{"formula": "La2ScAlO6", "sg": "R-3", "xc": "DFT-r2SCAN", "lattice constant a [Å]": 5.574, "lattice constant c [Å]": 13.45, "density [g/cm³]": 6.136, "mean distance to the nearest neighbour [Å]": 2.032}
{"formula": "ZrNb2ReS8", "sg": "P3m1", "case": "-0.8% biaxial strain in the (0001) plane", "xc": "rVV10", "lattice constant a [Å]": 3.384, "lattice constant c [Å]": 24.30, "density [g/cm³]": 4.958, "mean distance to the nearest neighbour [Å]": 2.500, "shortest distance from Re to its first shell of neighbours [Å]": 2.439, "longest distance from Re to its first shell of neighbours [Å]": 2.440}
{"formula": "rhombohedral In₃Al₂As₃Sb₂", "sg": "R3m", "xc": "DFT-r2SCAN", "lattice constant a [Å]": 4.330, "lattice constant c [Å]": 53.20, "density [g/cm³]": 4.997, "mean distance to the nearest neighbour [Å]": 2.606, "shortest distance from As to its first shell of neighbours [Å]": 2.455, "longest distance from As to its first shell of neighbours [Å]": 2.662}
{"formula": "K2TlTaSe4", "sg": "I-42m", "case": "-3.6% biaxial strain in the (001) plane", "xc": "DFT-r2SCAN", "lattice constant a [Å]": 7.749, "lattice constant c [Å]": 8.059, "density [g/cm³]": 5.349, "mean distance to the nearest neighbour [Å]": 2.706, "shortest distance from Se to its first shell of neighbours [Å]": 2.404, "longest distance from Se to its first shell of neighbours [Å]": 2.404}